Simulation summary

formula & symmetry & case & theory & remark & result \\
\hline
clean Si(111)-2×2 with adatoms & - & band of the rock of GeH3 bonded to Si (2 modes per cell) at the reacting site after the step GeH4(g) → GeH3* + H* (at an adatom and the nearest rest atom (bare Si and bare Si)), 1.5 nm² cell & PBEsol & the product may have lower forms & intensity-weighted average harmonic wavenumber 429 cm-1 \\
a single Si adatom on bare GaN(10-10) & - & - & PBEsol & the same calculation in r2SCAN+rVV10 missed its lab check on barriers; the adatom is metastable, as it's lower once it enters or rearranges the surface & adatom migration barrier for hopping in the most favorable direction 0.298 eV; hopping diffusion barrier along the second easiest direction 1.882 eV \\
a-InGaZnO₄ & - & Ga atom (neighbours O at 1.78, 1.85 and 1.89 Å; nearest metal Ga at 3.00 Å; 1.9 Å from the defect) with the most spin in its sphere at an O vacancy (charge +1; the missing O was bonded to 1 In, 1 Ga and 2 Zn; nearest metals Ga at 1.9 Å, Zn at 2.2 Å, Zn at 2.3 Å, In at 2.5 Å and Zn at 3.3 Å) & r2SCAN & not checked against measurements; a learned potential made the glass; it may ionize in a larger cell; this method's Ga and In couplings were 30 to 70% too small in two measured radicals; the isotropic part lacks core polarization; this form is never the stable one in HSE06 & ⁶⁹Ga Fermi-contact hyperfine constant 1559 MHz; smallest-magnitude ⁶⁹Ga A-tensor principal value 1500 MHz; principal ⁶⁹Ga hyperfine coupling constant of intermediate magnitude 1503 MHz; ⁶⁹Ga hyperfine principal value (largest in magnitude) 1675 MHz \\
bond-breaking step CH₃CH₂I* → CH₂CH₂I* + hydrogen adatom on molybdenum (110) with a preadsorbed CH₂CHCH₂ density of 2.7 nm⁻² & - & surface cell area 1.12 nm² & optB88-vdW//rev-vdW-DF2 & the same calculation in rev-vdW-DF2 missed its lab check on clean surfaces' barriers; the barrier may be too high, as the path starts above the reactants' lowest state; the clean surface's value is doubtful; the saddle is mainly another motion than the bond's breaking; further bonds break past the saddle & ETS(covered) − ETS(clean), both relative to the gas phase 0.51 eV \\
a-ZrO₂-coated a-SiO₂ & - & O atom (bonded to 2 Si at 1.63 to 1.64 Å with an angle of 129°; 6.1 Å into the amorphous SiO2 from the interface) in a stack & r2SCAN ΔSCF on HSE06 geometries & atoms' shifts narrowly missed their lab check; one small model of the interface; includes this model's interface dipole & ΔEB(O 1s) referenced to the average line position inside the a-ZrO₂ layer 1.92 eV \\
Pca2₁ HfO₂ & - & stress-free, uniform polarization reversal through the tetragonal structure & PBEsol & the same calculation in r2SCAN+rVV10 missed its lab check; real films switch at far lower fields & intrinsic coercive field from the maximum slope of the switching path, forward 18.3 MV/cm; ideal coercive field from the steepest point of the switching energy profile, backward 18.2 MV/cm \\
initially bare CoSi2(111), ending in a Si-Co-Si trilayer, after adsorbing 8.2 H per nm² & - & reaction H(g) → H(surface), 1.10 nm² surface cell & RPBE//r2SCAN+rVV10 & not checked against measurements & avg. reaction energy, zero to current coverage -2.57 eV \\
structurally distorted (100)-oriented cubic TaN with a bare surface & - & Si atom (in SiH3; bonded to 3 H, and to 2 Ta of the surface; one of 2 alike) of reacted Si2H6 (split into 2 × SiH3 (on Ta)), θ = 0.65 nm⁻² & r2SCAN on r2SCAN+rVV10 geometries & the thin slab distorts; the surface is metastable, as it has a lower form; other products may be lower & Si Bader charge (ground state) 1.53 e; QTAIM charge of Si in the presence of the core hole, including the hole's charge 0.80 e; Bader electrons gained by the adsorbate upon core-hole creation (overestimates the charge transfer) 0.80 \\
Ca-doped polar orthorhombic Hf₀.₅Zr₀.₅O₂ (Pca2₁) with Ca on 3.12% of cation sites and charge-compensating vacancies on 1.56% of O sites & - & zero pressure, one Zr₁₆Hf₁₅CaO₆₃ SQS & r2SCAN+rVV10 & - & V per cation 33.68 Å³; average anion off-centering along the polar direction, relative to the fluorite sites 0.275 Å \\
thermal ALD of Ru on Ru(0001) from Ru(EtCp)2, then CH3CH2OH & - & doses: 10 Pa for 2 s then 100 Pa for 10 s, with 5 s purges & a mean-field microkinetic model on optB88-vdW//rev-vdW-DF2 (worse than guessing on published processes) & this model missed its lab check; the model has no sink for the precursor's carbon, so any that stays limits growth; no growth of Ru, with solid C favoured; that may be false, as this functional puts deposition too far uphill & net GPC (Ru, 100 °C) 0.00 atoms/nm²; net GPC (Ru, 200 °C) 0.00 atoms/nm²; net GPC (Ru, 300 °C) 0.00 atoms/nm²; net GPC (Ru, 400 °C) 0.00 atoms/nm² \\
O vacancy in the vicinity of the a-InGaZnO₄/a-SiO₂ interface & - & 3.1 Å into the amorphous InGaZnO4 from interface 2, total charge 0, reaction: the O vacancy + H2 → 2 H on its cations & r2SCAN & one path at one site in one model; an end point may not be fully relaxed; the path dips below its end; not checked against measurements & FS energy referenced to the separated reactants, neutral site and gas-phase H₂ 0.26 eV \\
2H-WSe2 & P63/mmc & Co on W's site & r2SCAN+rVV10 with HSE06 band edges & such peaks were too low in GaN; this method missed its lab check on levels & photoluminescence peak energy for radiative recombination of a valence-band hole with the defect in charge state -1 0.72 eV \\